Simulation summary

transition-state theory on rev-vdW-DF2//r²SCAN+rVV10 gives the reaction N-H* + Ru(tmm)(CO)3 → N-Ru(CO)3(tmm·H)* (Ru(tmm)(CO)3 = tricarbonyl(trimethylenemethane)ruthenium) at a full inhibitor layer of dichlorodimethylsilane (bound by SiMe2Cl2 + H* → SiC2H6Cl* + HCl; 2.6 per nm²) on NH2/NH-terminated amorphous Si3N4 (4.3 NH2/nm², 4.3 NH/nm²) (1.16 nm² slab cell, gas phase at 10 Pa) (remark: not checked against measurements; from a constrained structure, not a true saddle; its edge-sharing tetrahedra may be unusually reactive; one patch of a glass that a learned potential made; the product can fall back, so it assumes a further step that takes 1 s; the slab has a lower form; with estimated vibrations) a log10 of the net rate per site in s⁻¹ at 150 °C, for this reaction in the absence of competing ones of -39.9, a log10 of the net rate per site in s⁻¹ at 250 °C, for this reaction in the absence of competing ones of -34.9 and a log10 of the net rate per site in s⁻¹ at 350 °C, for this reaction in the absence of competing ones of -31.5. transition-state theory on rev-vdW-DF2//r²SCAN+rVV10 predicts that the reaction O-[C3H9Si]* + Hf(NEtMe)4 → O-Hf(NEtMe)3* + [C3H9Si]NEtMe (Hf(NEtMe)4 = tetrakis(ethylmethylamido)hafnium) at a full inhibitor layer of (dimethylamino)trimethylsilane (bound by SiMe3(NMe2) + H* → SiC3H9* + C2H7N; 2.8 per nm²), less one molecule per cell, on OH-terminated amorphous SiO2 (4.1 OH nm⁻²) (1.45 nm² slab cell, gas phase at 10 Pa) (remark: not checked against measurements; one patch of a glass that a learned potential made; other bonds change too; the slab has a lower form; with estimated vibrations) has a log10 of the net rate per site in s⁻¹ at 150 °C, for this reaction in the absence of competing ones of -30.3, a log10 of the net rate per site in s⁻¹ at 250 °C, for this reaction in the absence of competing ones of -26.0 and a log10 of the net rate per site in s⁻¹ at 350 °C, for this reaction in the absence of competing ones of -23.1. transition-state theory on r²SCAN+rVV10 gives the reaction Mo(PhEt)2 → C16H19Mo* + H* (by C-H scission; Mo(PhEt)2 = bis(ethylbenzene)molybdenum) at a full inhibitor layer of butanal (bound by butanal → C4H7O* + ½ H2; 5.9 per nm²) on pristine Mo(110) (1.54 nm² slab cell, gas phase at 10 Pa) (remark: not checked against measurements; an unconfirmed saddle; assumes that the H is carried off; with estimated vibrations) a log10 of the net rate per site in s⁻¹ at 150 °C, for this reaction in the absence of competing ones of -26.9, a log10 of the net rate per site in s⁻¹ at 250 °C, for this reaction in the absence of competing ones of -22.2 and a log10 of the net rate per site in s⁻¹ at 350 °C, for this reaction in the absence of competing ones of -18.9. transition-state theory on r²SCAN+rVV10 gives the reaction SiMe3(NHSiMe3) → SiMe3* + NHSiMe3* (SiMe3(NHSiMe3) = hexamethyldisilazane) on pristine Cu(111) (0.88 nm² slab cell, gas phase at 10 Pa) (remark: this method missed its lab check on sticking probabilities; crowded by its periodic images; the product can fall back, so it assumes a further step that takes 1 s; with estimated vibrations) a log10 of the net rate per site in s⁻¹ at 150 °C, for this reaction in the absence of competing ones of -10.9, a log10 of the net rate per site in s⁻¹ at 250 °C, for this reaction in the absence of competing ones of -9.3, a log10 of the net rate per site in s⁻¹ at 350 °C, for this reaction in the absence of competing ones of -9.3 and a log10 of the net rate per site in s⁻¹ at 450 °C, for this reaction in the absence of competing ones of -9.9. transition-state theory on optB88-vdW//r²SCAN+rVV10 gives the reaction Hf(NMe2)4 → Hf(NMe2)3* + NMe2* (Hf(NMe2)4 = tetrakis(dimethylamido)hafnium) at a full inhibitor layer of benzenethiol (bound by PhSH → C6H5* + S* + ½ H2; 2.0 per nm²) on bare W(110) (1.48 nm² cell, gas at 10 Pa) (remark: not checked against measurements; the inhibitors move aside, over an unknown barrier; the product can fall back, so it assumes a further step that takes 1 s; with estimated vibrations) a log10 of the net rate per site in s⁻¹ at 150 °C, for this reaction in the absence of competing ones of -11.5, a log10 of the net rate per site in s⁻¹ at 250 °C, for this reaction in the absence of competing ones of -11.4 and a log10 of the net rate per site in s⁻¹ at 350 °C, for this reaction in the absence of competing ones of -12.7. transition-state theory on ωB97M-V//r²SCAN+rVV10 gives the reaction O-H* + Hf(MeCp)2Me(OMe) → O-Hf(MeCp)2(OMe)* + CH4 (Hf(MeCp)2Me(OMe) = methoxo(methyl)bis(methylcyclopentadienyl)hafnium) on OH-terminated amorphous Al2O3 (7.2 OH nm⁻²) (2.22 nm² slab cell, gas phase at 10 Pa) (remark: r2SCAN+rVV10 missed its lab check on sticking probabilities; includes a rearrangement of the surface; one patch of a glass that a learned potential made; the slab has a lower form) a log10 of the net rate per site in s⁻¹ at 150 °C, for this reaction in the absence of competing ones of 3.4, a log10 of the net rate per site in s⁻¹ at 250 °C, for this reaction in the absence of competing ones of 1.8, a log10 of the net rate per site in s⁻¹ at 350 °C, for this reaction in the absence of competing ones of 0.6 and a log10 of the net rate per site in s⁻¹ at 450 °C, for this reaction in the absence of competing ones of -0.2. transition-state theory on HSE06-D3(BJ)//r²SCAN+rVV10 predicts that the reaction O-H* + MoO2Cl2 → O-MoOCl2(OH)* on OH-terminated amorphous HfO2 (6.7 OH nm⁻²) (1.19 nm² slab cell, gas phase at 10 Pa) (remark: r2SCAN+rVV10 missed its lab check on sticking probabilities; a higher saddle may lie on the way; one patch of a glass that a learned potential made; the product can fall back, so it assumes a further step that takes 1 s; with estimated vibrations) has a log10 of the net rate per site in s⁻¹ at 150 °C, for this reaction in the absence of competing ones of -1.2, a log10 of the net rate per site in s⁻¹ at 250 °C, for this reaction in the absence of competing ones of -0.9, a log10 of the net rate per site in s⁻¹ at 350 °C, for this reaction in the absence of competing ones of -0.9 and a log10 of the net rate per site in s⁻¹ at 450 °C, for this reaction in the absence of competing ones of -2.3. transition-state theory on r²SCAN+rVV10 gives the reaction Hf(NEtMe)4 → C12H31HfN4* + H* (by C-H scission; Hf(NEtMe)4 = tetrakis(ethylmethylamido)hafnium) at a full inhibitor layer of ethanol (bound by EtOH → C2H5O* + ½ H2; 5.7 per nm²) on pristine Ru(0001) (1.57 nm² slab cell, gas phase at 10 Pa) (remark: not checked against measurements; a product has no bond to the surface, and might desorb; an unconfirmed saddle; assumes that the H is carried off; the inhibitors move aside, over an unknown barrier; with estimated vibrations) a log10 of the net rate per site in s⁻¹ at 150 °C, for this reaction in the absence of competing ones of -18.0, a log10 of the net rate per site in s⁻¹ at 250 °C, for this reaction in the absence of competing ones of -15.9 and a log10 of the net rate per site in s⁻¹ at 350 °C, for this reaction in the absence of competing ones of -14.4. transition-state theory on rev-vdW-DF2//r²SCAN+rVV10 predicts that the reaction Ru(dmbd)(CO)3 → Ru(CO)3* + dmbd* (Ru(dmbd)(CO)3 = tricarbonyl(2,3-dimethylbutadiene)ruthenium) at a full inhibitor layer of butanethiol (bound by BuSH → C4H9S* + ½ H2; 5.6 per nm²) on bare TiN(100) (1.78 nm² cell, gas at 10 Pa) (remark: not checked against measurements; from a constrained structure, not a true saddle; its electronic state is in doubt; the final products' energy is unknown; the inhibitors move aside, over an unknown barrier; the reference layer relaxed to a lower form; with estimated vibrations) has a log10 of the net rate per site in s⁻¹ at 150 °C, for this reaction in the absence of competing ones of -79.3, a log10 of the net rate per site in s⁻¹ at 250 °C, for this reaction in the absence of competing ones of -64.8 and a log10 of the net rate per site in s⁻¹ at 350 °C, for this reaction in the absence of competing ones of -54.9. transition-state theory on r²SCAN+rVV10 predicts that the reaction Ru(tmm)(CO)3 → Ru(tmm)(CO)2* + CO (Ru(tmm)(CO)3 = tricarbonyl(trimethylenemethane)ruthenium) at a full inhibitor layer of (dimethylamino)trimethylsilane (bound by SiMe3(NMe2) + H* → SiC3H9* + C2H7N; 3.0 per nm²), less one molecule per cell, on hydroxylated m-ZrO2(-111) with 4.5 bridging OH/nm² (1.33 nm² slab cell, gas phase at 10 Pa) (remark: not checked against measurements; an unconfirmed saddle; with estimated vibrations) has a log10 of the net rate per site in s⁻¹ at 150 °C, for this reaction in the absence of competing ones of -14.3, a log10 of the net rate per site in s⁻¹ at 250 °C, for this reaction in the absence of competing ones of -11.8 and a log10 of the net rate per site in s⁻¹ at 350 °C, for this reaction in the absence of competing ones of -10.0. transition-state theory on optB88-vdW//r²SCAN+rVV10 gives the reaction BuSH → SBu* + H* (by S-H scission, opening one of the surface's Si-Ge bonds; BuSH = butanethiol) on Si0.5Ge0.5(100)-(2×1), with one H on each dimer atom (1.22 nm² cell, gas at 10 Pa) (remark: r2SCAN+rVV10 missed its lab check on sticking probabilities; a higher saddle may lie on the way; one random arrangement of the alloy; the product can fall back, so it assumes a further step that takes 1 s; the saddle covers only part of the step) a log10 of the net rate per site in s⁻¹ at 150 °C, for this reaction in the absence of competing ones of -8.0, a log10 of the net rate per site in s⁻¹ at 250 °C, for this reaction in the absence of competing ones of -6.8, a log10 of the net rate per site in s⁻¹ at 350 °C, for this reaction in the absence of competing ones of -7.3 and a log10 of the net rate per site in s⁻¹ at 450 °C, for this reaction in the absence of competing ones of -8.1.